{"formula": "GaZn2PN4 (100)", "sg": "I-4", "case": "4.5 Å thin film", "xc": "LDA", "computed smallest direct gap [eV]": 1.147}
{"formula": "Sn5S6Se4", "sg": "Cm", "case": "indium substitutional on tin (InSn) (next to 6 S), 1-in-10 replacement", "xc": "PET-OMat-S+D3(BJ) (machine-learned potential)", "substitution energy [eV]": 0.28}
{"formula": "CoFCl", "sg": "P2_1/m", "xc": "r2SCAN+rVV10", "remark": "doubtful", "electron effective mass [m_e]": 9.24}
{"formula": "Ag2Pd", "sg": "I4/mmm", "xc": "LDA", "volume [Å³/atom]": 15.3}
{"formula": "KHBr2 (11-20)", "sg": "P6_3/mmc", "case": "12.8 Å thin film", "xc": "GGA-PBEsol", "ionization potential [eV]": 6.35}
{"formula": "stannite-type copper zinc tin sulphide", "case": "silver substitutional on copper (AgCu), 1-in-10 replacement", "xc": "r2SCAN+rVV10", "substitution energy [eV]": 0.53}
{"formula": "Ta10Ge7", "sg": "P-31m", "case": "indium substitutional on germanium (InGe) (6-fold site), 1-in-14 replacement", "xc": "r2SCAN+SOC", "substitution energy [eV]": 2.58}
{"formula": "AlAu2Ca", "sg": "R-3m", "xc": "r²SCAN", "density of states within about 0.4 eV of the Fermi level [states/eV per atom]": 0.421}
{"formula": "PtNbHfS6", "sg": "P3m1", "case": "neutral platinum self-interstitial (Pt_i), supercell of 36 atoms", "xc": "rev-vdW-DF2", "density of states within about 0.4 eV of the Fermi level [states/eV per atom]": 0.276}
{"formula": "TaFe2Ni9", "sg": "P4/mmm", "case": "neutral Ni vacancy (site 1 of 4), 48-atom cell, from the pure elements", "xc": "MACE-MPA-0 (machine-learned potential)", "formation energy [eV]": 1.80}
{"formula": "Al5Cu2Ag", "sg": "Cm", "case": "neutral aluminum monovacancy (VAl) (next to 8 Al and 5 Cu), supercell of 24 atoms", "xc": "r²SCAN", "density of states within about 0.4 eV of the Fermi level [states/eV per atom]": 0.316}
{"formula": "BiPdMg2 (110)", "sg": "P4/mmm", "case": "9.3 Å thin film", "xc": "GGA-PBEsol", "computed band gap [eV]": 0.00}
{"formula": "SrCrF6", "sg": "R-3m", "case": "(11-20) surface, 3.6 Å film", "xc": "r²SCAN", "remark": "doubtful: the reference from which the result counts may be unsound", "surface energy [J/m2]": 0.25}
{"formula": "Cu4Y4O4Se3S", "sg": "I4mm", "xc": "evGW0@r2SCAN", "computed band gap [eV]": 2.24}
{"formula": "AuRhMg2", "sg": "P4/mmm", "case": "zinc substitutional on gold (ZnAu), 1-in-8 replacement", "xc": "HSE12s", "density of states within about 0.4 eV of the Fermi level [states/eV per atom]": 0.249}
{"formula": "Y2RhAl4Ge2", "sg": "I4/mmm", "xc": "HISS", "computed band gap [eV]": 0.00}
{"formula": "VTi2WC4", "sg": "R-3m", "case": "zirconium substitutional on tungsten (Zr_W), 1-in-4 replacement", "xc": "r²SCAN", "density of states within about 0.4 eV of the Fermi level [states/eV per atom]": 0.361}
{"formula": "SnSb3", "sg": "Pmm2", "case": "neutral tin monovacancy (VSn), supercell of 32 atoms, under tin-rich conditions", "xc": "HSE", "remark": "doubtful: it includes the strain energy of another functional's geometry", "formation energy [eV]": 0.88}
{"formula": "AgAuSr (11-20)", "sg": "P-6m2", "case": "9.4 Å thin film", "xc": "r²SCAN", "density of states within about 0.2 eV of the Fermi level [states/eV per atom]": 0.349}
{"formula": "VAlO3", "sg": "P21/m", "xc": "vdW-DF2", "remark": "not the ground state; doubtful: the gap is so narrow that the bands may be inverted", "hole mass (harmonic mean over directions) [m_e]": 1.893}
{"formula": "InScGe2O7", "sg": "C2", "case": "zirconium substitutional on scandium (ZrSc), 1-in-4 replacement", "xc": "r²SCAN", "lattice constant a [Å]": 6.740, "lattice constant b [Å]": 8.770, "lattice constant c [Å]": 4.926, "mean distance from the doped site to its 6 nearest neighbours [Å]": 2.110, "change in volume per atom [%]": 1.373}
{"formula": "Bi4Y5Se (100)", "sg": "I4/m", "case": "14.5 Å thin film", "xc": "r2SCAN+D3(BJ)-ATM+SOC", "density of states within about 0.2 eV of the Fermi level [states/eV per atom]": 0.254}
{"formula": "Ni2PdPtFe2 (101)", "sg": "P4/mmm", "case": "10.2 Å thin film", "xc": "HSE12s", "remark": "doubtful: the run may have ended in a false, metastable or unconverged electronic or spin state", "work function [eV]": 4.37}
{"formula": "SnSi6C", "sg": "P3m1", "case": "neutral carbon-on-silicon antisite defect (CSi) (site 2 of 6), pure-element reservoirs, 32-atom supercell", "xc": "PET-MAD-S 1.6 (machine-learned potential)", "formation energy [eV]": 1.24}